Computed values

Task: estimate the harmonic transition-state theory on optB88-vdW//rev-vdW-DF2 result for RuCl2(CO)3* dissociation to RuCl(CO)3* + Cl* on the (100) face of Al-terminated RuAl carrying 1.9 CH3CH(CH2)CH3 per nm² (slab cell with a surface area of 1.07 nm²) (remark: the same calculation in rev-vdW-DF2 missed its lab check on clean surfaces' barriers; it may split as it lands; no saddle was found on the path; may be too fast, as any rise to the separated fragments isn't counted).
Answer: log10 of the forward rate constant in s⁻¹ at 200 °C 13.0, log10 of the forward rate constant in s⁻¹ at 300 °C 13.1 and log10 of the forward rate constant in s⁻¹ at 400 °C 13.1